Calculated properties

At the r2SCAN level, the (111) surface of Ba4Zn3Al4Si16 in P-43n shows a surface energy of 0.82 J/m2.
According to r2SCAN, the (20-1) surface of PdGa2S4 in P2/c (remark: perhaps lowered by a distortion) has a surface energy of 0.01 J/m2.
According to r²SCAN+U+rVV10, trigonal MnO$_7$Te$_2$ in P$\bar{3}$, No. 147 has a magnetic moment of 0.00 μB/atom.
According to r²SCAN+U+rVV10, trigonal CoMn$_2$O$_6$ in P$\bar{3}$1m, No. 162 has a barrier to sliding of 1.91 meV/Å² and a barrier to sliding, at the harder gap if there are two of 1.91 meV/Å².
According to r2SCAN, Hf2ZrAlN in Cmcm has a formation energy of -1.08 eV/atom.
According to r2SCAN, tetragonal CaGa$_4$MgTe$_8$ in P$\bar{4}$, No. 81 has a density of 4.70 g/cm³, an energy above competing phases of 58 meV/atom and a cohesive energy of 3.04 eV/atom.
According to HSE06, orthorhombic CsGa$_3$Te$_4$ in Cmmm, No. 65 has a computed band gap of 1.59 eV.
According to r2SCAN, triclinic As$_{23}$Ga$_{16}$SbSn$_3$Zn$_5$ in P1, No. 1 has a magnetic moment of 0.00 μB/atom.
According to r2SCAN, cubic B$_6$GaGe$_2$Ni$_{20}$ in Fm$\bar{3}$m, No. 225 has a shear modulus of 80 GPa and a Young's modulus of 216 GPa.
At the LDA level, tetragonal Ge$_3$Mo$_4$Si$_5$ in P4/nmm, No. 129 (compare: mixture) shows a volume in LDA of 13.62 Å³ per atom and a formation energy in LDA of -0.448 eV per atom.
At the r²SCAN+rVV10 level, KTaMo2Se6 in P-62m shows a volume of 25.1 Å³/atom.
At the r2SCAN level, cubic CaO$_4$Pd$_3$ in Pm$\bar{3}$n, No. 223 shows a bulk modulus of 184 GPa.